Computed values

compound & space group & system & method & remark & CBM effective mass [m_e] \\
\hline
ordered SnTe0.25S1.75 & P3m1 & under biaxial strain of +1.5% in the (0001) plane & rVV10 & doubtful & 0.11 \\
SnTl2Cl6 & Fm-3m & under biaxial strain of +0.75% in the (001) plane & LDA & - & 0.36 \\